[HSE06 hybrid DFT] O4PbSi (I41/amd, no. 141): calculated Eg (direct) = 2.04 eV, bandgap calculated with spin–orbit coupling (SOC) = 2.07 eV